ωB97M-V without VV10//ωB97X-D3(BJ) run on gaseous CdI, name: cadmium monoiodide finished: dipole moment = 2.96 D
PBEsol + Landauer transport run on the Al-rich antiphase boundary on (1 0 0) with displacement vector 1/2[1 -1 1] in CsCl-type IrAl (remark: the same calculation in r2SCAN missed its lab check on pure metals' clean boundaries) finished: specific resistance = 2.07 fΩ m², mean electron reflection probability = 41.6 %, Landauer conductance per area = 0.2008 ×10¹⁵ S/m²
LAK + Boltzmann transport with a constant mean free path run on Chevrel-phase Mo6NaSe8, r2SCAN structure (remark: the same calculation in r2SCAN missed its lab check) finished: apparent carrier density from the size of the mean Hall coefficient at 295 K = 0.535 ×10²² cm⁻³, Hall mobility at 295 K per nm of mean free path = 2.38 cm²/(V s)
r²SCAN run on a-InGaZnO4 (cooling rate 270 K/ps), Ga atom (bonded to 4 O; 3.24 Å from the defect) at an O vacancy holding two H (charge +2; as one H on metal and a hydroxyl; the missing O was bonded to 2 In and 2 Ga; nearest metals Ga at 1.8 Å, In at 2.0 Å, Ga at 2.4 Å, In at 2.6 Å and In at 3.7 Å) (remark: not checked against measurements; a learned potential made the glass; without the cell's charged background, about 0.2 eV higher per unit of positive charge; with the core hole its sign may differ) finished: initial-state Ga 1s binding-energy shift (relative to its element's mean in the defect-free film) = -0.28 eV, initial-state Ga 1s binding-energy shift (relative to the same atom without the defect) = 0.13 eV
transition-state theory on r2SCAN+rVV10 run on OH-terminated amorphous Al2O3 (7.2 OH nm⁻²), reaction imidazole → N2C3H3* + H* (by N-H scission), 1.11 nm² cell, gas at 10 Pa (remark: this method missed its lab check on sticking probabilities; one patch of a glass that a learned potential made; the slab has a lower form; with estimated vibrations) finished: log10 of the prefactor of the reaction from the adsorbed state in s⁻¹ (250 °C) = 11.8, log10 of the rate constant of the reaction from the adsorbed state in s⁻¹ (250 °C) = -4.7
LC-ωPBE-D3(BJ)/SMD//B3LYP-D4 with no outer waters run on the aqueous equilibrium [Ni(H2O)6]²⁺ + C7H5N2⁻ ⇌ [Ni(C7H5N2)(H2O)5]⁺ + H2O, ligand, in any protonation state: benzimidazole (remark: the same calculation in ωB97M-V/SMD missed its lab check; the method's mean absolute error on like measurements is 8.8 log units) finished: log10 of the binding constant at 25 °C = 11.2
transition-state theory on r2SCAN+rVV10 run on a-Si3N4 surface bearing 4.3 NH2 groups and 4.3 NH groups per nm², reaction [C5HF6O2]* + MoO2Cl2 → Cl* + [C5HF6O2]MoO2Cl at a full inhibitor layer of hexafluoroacetylacetone (enol) (bound by Hhfac + NH2* → C5HO2F6* + NH3; 1.7 per nm²), less one molecule per cell,, 1.16 nm² cell, gas at 10 Pa (remark: not checked against measurements; its edge-sharing tetrahedra may be unusually reactive; one patch of a glass that a learned potential made; the slab has a lower form; with estimated vibrations) finished: log10 of the prefactor of the reaction from the adsorbed state in s⁻¹ (400 °C) = 13.2, log10 of the rate constant of the reaction from the adsorbed state in s⁻¹ (400 °C) = -5.7
transition-state theory on HSE06-D3(BJ)//r2SCAN+rVV10 run on OH-terminated amorphous HfO2 (6.7 OH nm⁻²), reaction O-H* + HfI4 → O-HfI3* + HI at a full inhibitor layer of bis(dimethylamino)dimethylsilane (bound by SiMe2(NMe2)2 + H* → SiC4H12N* + C2H7N; 1.7 per nm²), less one molecule per cell,, 1.19 nm² cell, gas at 10 Pa (remark: not checked against measurements; from a constrained structure, not a true saddle; one patch of a glass that a learned potential made; other bonds change too; the top may be a constrained point on the way into the layer; with estimated vibrations) finished: log10 of the net rate per site in s⁻¹, ignoring competing reactions (150 °C) = 4.0, log10 of the net rate per site in s⁻¹, ignoring competing reactions (250 °C) = 3.9, log10 of the net rate per site in s⁻¹, ignoring competing reactions (350 °C) = 3.9
r2SCAN+rVV10//rev-vdW-DF2 run on Al(CH3)F* → Al(CH3)* + F* step on the Al-terminated γ-TiAl(110) slab (remark: this method puts whole depositions too far uphill; the slab's lower magnetic state isn't used) finished: reaction energy (each species adsorbed separately) = 0.35 eV
r2SCAN-D4//PBE0-D3(BJ) run on gas-phase reaction Hf(NMe2)3(OEt) → Hf(NMe2)3(OH) + C2H4 (remark: not checked against measurements) finished: reaction enthalpy at 298 K = 69.1 kJ/mol
RPBE on rescaled r2SCAN geometries run on molybdenum (Mo) (Im-3m, #229), free-standing 0.6 nm diameter [111] nanowire, 5 atoms per repeat, 300 K, current along the wire (remark: not checked against measurements) finished: ballistic conductance (Fermi level shifted by -0.2 eV) = 6.19 G₀, ballistic conductance (Fermi level shifted by -0.1 eV) = 6.02 G₀, ballistic conductance (Fermi level shifted by +0.1 eV) = 6.00 G₀, ballistic conductance (Fermi level shifted by +0.2 eV) = 6.09 G₀
rev-vdW-DF2 run on CH3C(C)C* dissociation into CH3CC* and C* on Ir(111) finished: C-C distance in the transition state (breaking bond) = 2.18 Å, magnitude of the transition state's imaginary frequency (rigid slab) = 342 cm-1, net Bader charge on the adsorbate in the transition state = -0.67 e, zero-point correction to the forward barrier = -0.08 eV